First-principles data

compound & system & functional & remark & result \\
\hline
m-hafnia & interstitial Fe (Fe_{i}), charge 0, spin 1, about C1 symmetry, nucleus: O with 3 Hf at 2.06 to 2.18 Å, 2.52 Å from the atom with the most spin & r2SCAN on HSE06 geometries & - & CQ(¹⁷O) 1.51 MHz; spin density integrated over the atom's Voronoi cell 0.023 electrons \\
gas-phase reaction CoCp(chd) → CoCp + chd & chd: 1,3-cyclohexadiene & r2SCAN-D4//PBE0-D3(BJ) & not checked against measurements & BDE at 298 K 311.1 kJ/mol \\
cluster of 4 Sb atoms on the bare TiN(100) surface & most stable configuration found, no reaction with the surface & RPBE & the same calculation in r2SCAN+rVV10 missed its lab check & Eb/n relative to isolated adatoms (positive = attractive) 0.46 eV; E_detach (one atom to an isolated adatom) 0.78 eV; cohesive energy per atom of the adsorbed cluster, including its bonding to the surface, vs. free atoms (positive = bound) 2.32 eV; reaction energy for dissociation into adsorbed fragments of 2 and 2 atoms 1.61 eV \\
the fcc Cu(111) / bcc Mo(110) junction & listed from the bottom up, matched at 10:8 surface cells, strained by up to 0.9%, each crystal's close-packed rows turned from the last one's by 6° & r2SCAN + Landauer transport & this method missed its lab check; an idealized interface & area-specific resistance 1.46 fΩ m²; mean electron reflection probability for incidence from the lower Cu 61.5 %; average electron reflection coefficient, incident from the top Mo 63.2 %; Landauer G/A 0.4278 ×10¹⁵ S/m² \\
bare Ir(111) surface & reaction C5H5* + H* → CpH (ligand's removal by adsorbed hydrogen; following CpH → C5H5* + H*), slab model with a 1.02 nm² lateral cell & RPBE//r2SCAN+rVV10 & not checked against measurements & reaction energy ΔEr to the isolated products 0.89 eV; reaction energy to the adsorbed products, before desorption 0.44 eV; energy of desorption of the gaseous product 0.45 eV \\
amorphous InGaZnO4 & O atom (bonded to 2 In and 1 Ga; 2.49 Å from the defect) at interstitial H (charge -1; as H on metal; nearest metals Ga at 1.6 Å, In at 2.1 Å, In at 2.7 Å, Zn at 3.3 Å and In at 3.4 Å) & LAK on r2SCAN geometries & such values missed their lab check; a learned potential made the glass; usually not the lowest form at this charge & ¹⁷O NMR quadrupolar coupling parameter C_Q 4.43 MHz \\
intermediate species in the vapor-phase ligand exchange of ScBr3 with Al(CH3)2Cl producing ScBr2Cl and Al(CH3)2Br & total spin 0, having both the existing and the new bonds & PBE0-D3(BJ)//ωB97X-D3(BJ) & not checked against measurements & H_rel (298 K, separated reactants as zero) -166.4 kJ/mol \\
electron-induced breakup of a free AsH2(SiH3) molecule into structurally rearranged AsH(SiH3)⁺, a neutral hydrogen atom and 2 outgoing electrons & - & PBE0-D3(BJ)//ωB97X-D3(BJ) & not checked against measurements & thermochemical threshold at 0 K 11.08 eV \\
CH3-capped (101) facet of SiO2 in the α-cristobalite phase with 4.9 Si–CH3 bonds per nm² & reacted Cl2 (split into CH3Cl (with CH3 from the slab, with no bond to the surface) and Cl (on Si)), at a coverage of 0.61/nm² & r2SCAN on r2SCAN+rVV10 geometries & other products may be lower & adsorbate-induced vacuum level shift relative to the adsorbate-free surface 0.33 eV \\
Ti(C2H5)Br3* on Al-terminated Al3Ti(110) & - & optB88-vdW//rev-vdW-DF2 & the same calculation in rev-vdW-DF2 missed its lab check & energy of formation from Ti(s), HBr(g), CH4(g) and H2(g) -4.77 eV \\
amorphous multicomponent oxide with In, Ga and Zn cations in a mole ratio of 1:2:1 & O atom (bonded to 2 Ga and 1 Zn; 2.83 Å from the defect) at an O vacancy (charge +2; the missing O was bonded to 1 In, 2 Ga and 1 Zn; nearest metals Ga at 2.4 Å, Zn at 2.5 Å, In at 2.5 Å, Ga at 2.8 Å and Ga at 3.6 Å) & r²SCAN & such values missed their lab check; a learned potential made the glass & ¹⁷O NMR quadrupolar coupling parameter C_Q 5.54 MHz; electric field gradient asymmetry parameter 0.44 \\
the reaction CH3CNH* → CH2CNH* + H* on Rh(111) & - & RPBE//rev-vdW-DF2 & - & activation energy (Ea) relative to the adsorbed reactant state 0.98 eV \\